First-principles data

With r²SCAN molecular dynamics, we obtain for the recoil ejection of Cl from the surface of (110)-oriented Si slab with one Si-H bond per top atom, to which 3.2 HCl per nm² is then added (kick along the outward normal to the Cl atom, which has 1 Cl-Si bond to the surface and is outermost, 1.25 nm² cell at 0 K, one trajectory after a recoil of 5.304 eV, the departing fragment being the kicked atoms with any ligands that hung on them, less any that have broken away) a rise of the departing fragment at 9.88 fs of 0.52 Å, a rise of the departing fragment at 21.43 fs of 1.05 Å, a rise of the departing fragment at 34.54 fs of 1.54 Å, a rise of the departing fragment at 52.14 fs of 2.02 Å, a rise of the departing fragment at 159.94 fs of 2.50 Å and a rise of the departing fragment at 222.37 fs of 3.01 Å. Calculations on the recoil ejection of SiF3 from the surface of (100)-oriented Si0.5Ge0.5 (2×1 reconstruction, starting termination of one H per dimer atom, subsequent HF uptake of 4.9 nm⁻²) (kick along the outward normal to the group SiF3 as a whole, which has 1 Si-Ge bond to the surface and whose Si lies 1.44 Å below the highest atom, 1.22 nm² cell at 0 K, one trajectory after a recoil of 4.797 eV, the departing fragment being the kicked atoms with any ligands that hung on them, less any that have broken away) with r²SCAN molecular dynamics (remark: may be off, as the trajectory didn't conserve energy well) yield a rise of the departing fragment at 16.3 fs of 0.53 Å, a rise of the departing fragment at 31.3 fs of 1.00 Å, a rise of the departing fragment at 49.3 fs of 1.52 Å, a rise of the departing fragment at 68.8 fs of 2.02 Å, a rise of the departing fragment at 92.8 fs of 2.53 Å and a rise of the departing fragment at 124.3 fs of 3.02 Å. Calculations on the recoil ejection of HfF from the surface of rearranged form of amorphous HfO2 with F, then modified (O replaced by 2 F: 1.7 per nm²) (single trajectory, 18.64 eV kick to the whole HfF group along the outward normal (5 Hf-O and 2 Hf-F surface bonds, Hf 3.35 Å below the topmost atom), 1.19 nm² cell at 0 K, fragment taken as the kicked atoms with the ligands they carried, less any lost on the way) with r²SCAN molecular dynamics (remark: may be off, as the trajectory didn't conserve energy well; a learned potential made the glass) yield a rise of the departing fragment at 13.77 fs of 0.57 Å, a rise of the departing fragment at 25.37 fs of 1.02 Å, a rise of the departing fragment at 39.99 fs of 1.52 Å, a rise of the departing fragment at 57.12 fs of 2.02 Å, a rise of the departing fragment at 76.79 fs of 2.56 Å and a rise of the departing fragment at 96.63 fs of 3.05 Å. With r²SCAN molecular dynamics, we obtain for the recoil ejection of TiF from the surface of fluorinated anatase TiO2(101), with 5.2 terminal F and 5.2 bridging F per nm² (E_kick = 24.8 eV away from the surface along its normal, on TiF as a whole incl. bridging ligands, single run, 5 Ti-O and 1 F-Ti anchoring bonds, Ti 2.80 Å below the topmost atom, 1.16 nm² cell, 0 K, fragment tracked as kicked atoms with attached ligands, dissociated ones removed) a rise of the departing fragment at 58.51 fs of 3.51 Å, a rise of the departing fragment at 73.94 fs of 4.05 Å, a rise of the departing fragment at 89.27 fs of 4.52 Å, a rise of the departing fragment at 109.56 fs of 5.02 Å and a rise of the departing fragment at 130.07 fs of 5.52 Å. With r²SCAN molecular dynamics, we obtain for the recoil ejection of SiF(OH) from the surface of α-quartz SiO2(0001), initially bare and closed by siloxane bridges, with 3.5 HF per nm² added (outward normal recoil of the entire SiF(OH) group, E = 19.79 eV (2 Si-O bonds to the substrate, Si depth 2.08 Å from the topmost atom), 1.44 nm² lateral cell, 0 K, 1 trajectory, ejected fragment = kicked atoms + ligands carried along − any that split off) a rise of the departing fragment at 184.09 fs of 3.50 Å. With r²SCAN molecular dynamics, we obtain for the recoil ejection of InF from the surface of fluorinated bixbyite In2O3(111), with 3.4 bridging F per nm² (kick along the outward normal to the group InF as a whole with ligands that it shared with its neighbours, which has 3 In-O, 2 In-F and 2 F-In bonds to the surface and whose In lies 1.50 Å below the highest atom, 1.78 nm² cell at 0 K, one trajectory after a recoil of 12.94 eV, the departing fragment being the kicked atoms with any ligands that hung on them, less any that have broken away) a rise of the departing fragment at 139.3 fs of 3.53 Å, a rise of the departing fragment at 178.28 fs of 4.03 Å, a rise of the departing fragment at 226.28 fs of 4.51 Å and a rise of the departing fragment at 289.28 fs of 5.01 Å. Calculations on the recoil ejection of Cu from the surface of initially clean Cu(100) surface with Cl at a coverage of 7.9 × 10¹⁴ cm⁻² (kick along the outward normal to the Cu atom, which has 8 Cu-Cu and 2 Cu-Cl bonds to the surface and lies 1.66 Å below the highest atom, 1.01 nm² cell at 0 K, one trajectory after a recoil of 6.237 eV, the departing fragment being the kicked atoms with any ligands that hung on them, less any that have broken away) with r²SCAN molecular dynamics yield a rise of the departing fragment at 107.72 fs of 3.52 Å, a rise of the departing fragment at 136.91 fs of 4.06 Å, a rise of the departing fragment at 163.32 fs of 4.56 Å and a rise of the departing fragment at 189.18 fs of 5.07 Å. With r²SCAN molecular dynamics, we obtain for the recoil ejection of ZrF from the surface of (-111) facet of monoclinic ZrO2, bare before replacement of O by 2 F at 0.8 nm⁻² (outward-normal kick to the whole ZrF group incl. shared ligands, 5 Zr-O, 1 Zr-F and 1 F-Zr bonds to the surface, Zr 1.15 Å below the highest atom, 1.33 nm² cell, 0 K, one trajectory, 21.11 eV recoil, departing fragment = kicked atoms plus ligands that stayed on them, minus any that broke away) (remark: may be off, as the trajectory didn't conserve energy well) a rise of the departing fragment at 105.12 fs of 3.50 Å, a rise of the departing fragment at 148.75 fs of 4.02 Å, a rise of the departing fragment at 211.45 fs of 4.51 Å and a rise of the departing fragment at 289.43 fs of 5.01 Å.